Simulation summary

r2SCAN+rVV10 with PBEsol's Born charges and ε∞ predicts that the anatase phase of TiO2 ((001) film clamped to the lattice of SrVO3, space group I41/amd, the ideal anatase cell's axes a ≤ b, single domain at 0 K and fixed strain) (remark: this method missed its lab check) has a mean static permittivity of 61.6, a static permittivity normal to the film of 27.2, a static permittivity along a of 78.8, a static permittivity along b of 78.8 and a static permittivity along c of 27.2. r2SCAN+rVV10 predicts that AlCl3 on an initially clean (010) face of NiSi, orthorhombic Pnma cell, shortest axis b (not dissociated, surface concentration 0.89E14 cm-2) (remark: the thin slab distorts; the surface is metastable, as it has a lower form) has a shortest bond from adsorbate Al to surface Si of 2.46 Å, a shortest bond from adsorbate Cl to surface Ni of 2.38 Å, a shortest bond from adsorbate Cl to surface Si of 2.29 Å and a largest change in Al-Cl bond length on adsorption of 0.243 Å. ωB97X-D3(BJ) gives the gas-phase insertion Ru(CH3)Cp(CO)2 + SiH2 → Ru(SiH2CH3)Cp(CO)2 a Hirshfeld charge on the Ru in the product of 0.25 e and a Hirshfeld charge on the Si in the product of 0.15 e. rev-vdW-DF2 gives the reaction Ru(C6H6)(chd)* → Ru(cyclo[CH2CHCHCHCHCH])(C6H6)* + H* on Ru/Si-terminated CsCl-type RuSi(110) (chd: 1,3-cyclohexadiene) (remark: this method puts whole depositions too far uphill) a reaction energy (each species adsorbed separately) of -0.71 eV. DFT (r2SCAN) gives an O vacancy (charge +1; the missing O was bonded to 1 In and 3 Zn; nearest metals Zn at 1.9 Å, Zn at 1.9 Å, Zn at 2.5 Å, In at 2.6 Å and In at 3.3 Å) in In-Zn-O in the amorphous phase (In:Zn at. ratio 1:3) (remark: not checked against measurements; a learned potential made the glass; it may ionize in a larger cell; this form is never the stable one in HSE06) a standard deviation of the whole ESR pattern from In, Ga and H hyperfine splittings of 19.5 mT, a standard deviation of the whole ESR pattern from In, Ga and H hyperfine splittings (without the nucleus that adds most) of 17.0 mT and a participation ratio of the spin (as a share of a cell of about 150 atoms) of 0.108. LAK on r2SCAN geometries predicts that an O atom (neighbours Ga at 1.83 Å (which has 4 O), Zn at 1.86 Å (3 O), Ga at 1.92 Å (3 O); 2.27 Å from the defect) at an O vacancy (charge 0; the missing O was bonded to 1 In, 1 Ga and 1 Zn; nearest metals Ga at 1.5 Å, In at 1.9 Å, Zn at 2.2 Å, Ga at 3.3 Å and Ga at 3.4 Å) in underdense amorphous InGaZnO4 of density 4.75 g/cm³ (remark: such values missed their lab check; a learned potential made the glass) has a quadrupole coupling C_Q of ¹⁷O of 3.65 MHz and a field-gradient asymmetry η of 0.73. LDA on r2SCAN+rVV10 geometries gives Si in place of Hf at the head-to-tail 90° domain wall on (011) in polar orthorhombic (Pca21) Hf0.5Zr0.5O2 (a twin that exchanges b and c, by the operation (a,c,b), cations ordered in planes that alternate along a, charge 0, defect at (0, 0, 0) of the non-polar parent's cell, one defect per 75 Å² of wall, wall moving with oxygen staying in its cation tetrahedron) (remark: not checked against measurements; the wall slides freely from some places; only estimated from the clean wall's barrier) a highest overall climb for the wall to pass the defect (easier direction) of 0.463 eV and a highest overall climb for the wall to pass the defect (harder direction) of 0.465 eV. harmonic transition-state theory on optB88-vdW//rev-vdW-DF2 predicts that CCHCH(O)CHCCC(a) → CCHCH(O)CHCC(a) + C(a) on the ruthenium (10-11) surface (remark: the same calculation in rev-vdW-DF2 missed its lab check on barriers) has a log10 of the forward rate constant in s⁻¹ (200 °C) of -1.7, a log10 of the forward rate constant in s⁻¹ (300 °C) of 0.9, a log10 of the forward rate constant in s⁻¹ (400 °C) of 2.8 and a log10 of the backward rate constant in s⁻¹ (300 °C, per site at unit coverages) of -5.9. DFT (r2SCAN) predicts that an O atom (bonded to 2 In and 1 Ga; 1.71 Å from the defect) at interstitial H (charge +1; as a hydroxyl; nearest metals Zn at 2.3 Å, Zn at 2.6 Å, In at 2.6 Å, In at 2.6 Å and Ga at 2.8 Å) in amorphous In-Ga-Zn oxide (In:Ga:Zn = 5:1:3) (remark: such values missed their lab check; a learned potential made the glass) has a quadrupole coupling C_Q of ¹⁷O of 3.40 MHz and a field-gradient asymmetry η of 0.70. DFT (r2SCAN) predicts that a Ga atom (bonded to 5 O; 3.54 Å from the defect) at an O vacancy (charge +2; the missing O was bonded to 3 Ga; nearest metals Ga at 2.1 Å, Ga at 2.4 Å, Ga at 3.0 Å, Ga at 3.2 Å and Ga at 3.5 Å) in amorphous form of Ga2O3 (remark: such values missed their lab check; a learned potential made the glass; the structure isn't a minimum in HSE06; includes a lasting rearrangement of the glass) has a quadrupole coupling C_Q of ⁷¹Ga of -11.4 MHz and a field-gradient asymmetry η of 0.89. scalar-relativistic LDA gives an isolated neutral F–Lu atom pair (lowest state found, referenced to the free atoms) (remark: not checked against measurements) an interaction energy (0.5 Å apart) of 922.5 eV, an interaction energy (0.6 Å apart) of 499.3 eV, an interaction energy (0.7 Å apart) of 274.7 eV, an interaction energy (0.8 Å apart) of 154.5 eV, an interaction energy (0.9 Å apart) of 88.77 eV and an interaction energy (1 Å apart) of 51.28 eV. hybrid DFT (HSE06) predicts that polar orthorhombic (Pca21) HfO2 with Ca on 3.12% of the cation sites and Nb on 6.25% of the cation sites (stress-free, one quasi-random Hf29Nb2CaO64 cell, single domain, axis 1 the long one and 3 along the polarization as counted from fluorite) (remark: not checked against measurements) has an elastic constant C11 of 356 GPa, an elastic constant C22 of 408 GPa, an elastic constant C33 of 401 GPa, an elastic constant C23 of 129 GPa, an elastic constant C13 of 100 GPa and an elastic constant C12 of 134 GPa.